Calculated properties

| Crystal | Space group | System | Method | Theoretical band gap [eV] |
|---|---|---|---|---|
| C1 Ca4 I2 Se1 | C2/m, #12 | - | DFT-PBE | 0.91 |
| platinum palladium nickel silicide PtPd2Ni3Si3 | Pm, #6 | +2% biaxial strain in the (001) plane | DFT-PBEsol | 0.00 |
| hafnium zirconium oxide Hf3ZrO8 | Amm2, #38 | +0.8% biaxial strain in the (100) plane | PBE0@PBE | 7.13 |
| pre-perovskite PbTiO3 | - | - | DFT-HSE06 | 3.66 |
| hafnium selenide HfSe2 | - | 2D sheet, +0.8% biaxial strain in its plane | HSE06@PBE | 1.38 |
| indium gallium nitride InGa2N3 | Cm, #8 | - | DFT-PBE | 0.71 |
| VSi3C4 | P3m1 | - | DFT-PBE | 0.00 |
| Ge1 Mg2 O6 Si1 | R3, #146 | - | DFT-PBE | 4.38 |
| tungsten niobium oxide WNbO4 | P-6m2, #187 | -3% biaxial strain in the (0001) plane, other dimensions held | r²SCAN+D3(BJ) | 0.00 |
| zirconium hafnium oxide ZrHfO4 | P2_1, #4 | - | PW91 | 3.76 |
| indium gallium aluminum nitride InGa3Al2N6 | Cm, #8 | +2% biaxial strain in the (001) plane | B3LYP+D3(BJ) | 3.20 |
| calcium cadmium fluoride CaCdF4 | P4/mmm, #123 | on the lattice of CaMgF4 | GW (G0W0@PBE) | 7.55 |